Computed values

crystal, space group, system, functional, remark, result
bismuth thiobromide, -, free-standing 2D crystal, DFT (PBEsol), -, harmonic average of the effective mass of holes over crystal directions 0.812 m₀
ordered ScIn0.5Ga0.5S3, Cm, -, r2SCAN+rVV10, -, harmonic average of the effective mass of holes over crystal directions 0.737 m₀
TiGe2O6, C2, -3% biaxial strain in the (010) plane, DFT (PBE), doubtful, harmonic average of the effective mass of holes over crystal directions 4.473 m₀
ordered BaHf0.5Zr0.5O3, P4/mmm, pressure: 4.5 GPa, DFT (PBEsol), doubtful, harmonic average of the effective mass of holes over crystal directions 1.188 m₀
Y2HfTiO7, Cm, "under biaxial strain of -3% in the (010) plane, other dimensions fixed", DFT (PBE), -, harmonic average of the effective mass of holes over crystal directions 1.499 m₀; strain energy 27.07 meV atom⁻¹; ⟨σ_∥⟩ (tension positive) -9.513 GPa
RbMgBi, P4/nmm, at the lattice parameters of KMgBi, revTPSS, -, harmonic average of the effective mass of holes over crystal directions 0.402 m₀
ordered Ge0.625Si0.375, R3m, -, DFT (PBEsol), -, harmonic average of the effective mass of holes over crystal directions 0.112 m₀
ordered Al0.5Ga0.5As0.5P0.5, Pmm2, +2.4% biaxial strain parallel to (010), PBE+D3(BJ), -, harmonic average of the effective mass of holes over crystal directions 0.211 m₀
ordered SnHf0.5Ti0.5O3, Pmm2, -, DFT (PBE), doubtful, harmonic average of the effective mass of holes over crystal directions 0.505 m₀
AlNbO4, P-4m2, -, DFT-LDA, doubtful, harmonic average of the effective mass of holes over crystal directions 1.059 m₀
GeSe, -, "sheet, +6% biaxial strain in its plane", DFT (PBEsol), doubtful, harmonic average of the effective mass of holes over crystal directions 0.449 m₀
In3GaSe4, P3m1, -1% uniaxial strain along [0001], PBE+D3, doubtful: the gap is so narrow that the bands may be inverted, harmonic average of the effective mass of holes over crystal directions 0.095 m₀
KCa4AsO3, P-6m2, "under biaxial strain of -3% in the (10-10) plane, other dimensions fixed", DFT (PBE), -, harmonic average of the effective mass of holes over crystal directions 2.190 m₀; strain energy 13.13 meV atom⁻¹; ⟨σ_∥⟩ (tension positive) -2.882 GPa
SnGeS2, Cm, -, revPBE, -, harmonic average of the effective mass of holes over crystal directions 0.176 m₀; G_Hill 18.36 GPa; aggregate Young's modulus Y (VRH) 45.52 GPa; Poisson's ratio from the Hill-averaged bulk and shear moduli 0.239; isotropic aggregate V_P 3.515 km s⁻¹
ordered In0.2Ga0.4Al0.4As, Cm, uniaxial strain ∥ [010]: -1%, DFT (PBE), -, harmonic average of the effective mass of holes over crystal directions 0.102 m₀; strain energy 0.783 meV atom⁻¹; uniaxial stress σ (positive in tension) -0.977 GPa
double perovskite strontium magnesium tungstate, I4/m, "+1% strain along [001], no Poisson relaxation", DFT-LDA, doubtful, harmonic average of the effective mass of holes over crystal directions 1.982 m₀
ordered Sn0.5Si0.5O2, P6_3, -, DFT (PBE), -, harmonic average of the effective mass of holes over crystal directions 3.024 m₀
titanium orthosilicate, C222_1, at the lattice parameters of GeSiO4, DFT (PBE), -, harmonic average of the effective mass of holes over crystal directions 2.801 m₀
MoSSe, P6_3mc, "+1.6% strain along [1-100], no Poisson relaxation", DFT-LDA, -, harmonic average of the effective mass of holes over crystal directions 0.768 m₀; strain energy 2.749 meV atom⁻¹; uniaxial stress σ (positive in tension) 3.342 GPa
GeSi2O6, C2, -0.5% biaxial strain parallel to (001), mBJ, doubtful, harmonic average of the effective mass of holes over crystal directions 4.118 m₀
LuYGa2O6, Imm2, -, DFT (PBEsol), doubtful, harmonic average of the effective mass of holes over crystal directions 1.178 m₀
Cd2TiGeO6, R3, -, PBEsol+U, -, harmonic average of the effective mass of holes over crystal directions 1.278 m₀
ordered In0.6Al0.4P0.4As0.6, R3m, -, DFT (PBEsol), -, harmonic average of the effective mass of holes over crystal directions 0.147 m₀
MgZnSc4O8, F-43m, +1.2% uniaxial strain along [001], r2SCAN meta-GGA, -, harmonic average of the effective mass of holes over crystal directions 1.133 m₀; strain energy 0.807 meV atom⁻¹; uniaxial stress σ (positive in tension) 1.969 GPa
Si2C3, I-4m2, uniaxial strain ∥ [001]: -2.4%, DFT (PBEsol), doubtful, harmonic average of the effective mass of holes over crystal directions 0.655 m₀
TaNbO5, P1, -, r2SCAN+D3(BJ)-ATM, -, harmonic average of the effective mass of holes over crystal directions 2.046 m₀
Sr2CaZr2O7, I4mm, at the lattice parameters of Sr2CaTi2O7, DFT (PBE), -, harmonic average of the effective mass of holes over crystal directions 1.325 m₀
NaKGeF6, F-43m, -, DFT (PBEsol), doubtful, harmonic average of the effective mass of holes over crystal directions 4.517 m₀
ordered Mo0.5W0.5S0.5Se1.5, P3m1, -, GLLB-SC, -, harmonic average of the effective mass of holes over crystal directions 0.914 m₀
TaNbSe5, Pmn21, -, DFT (PBE), -, harmonic average of the effective mass of holes over crystal directions 0.658 m₀
SnSi5C6, C2, pressure: 15 GPa, DFT (PBEsol), -, harmonic average of the effective mass of holes over crystal directions 0.546 m₀
PbMg5S3Se3, Cm, pressure: 8 GPa, DFT (PBEsol), -, harmonic average of the effective mass of holes over crystal directions 0.732 m₀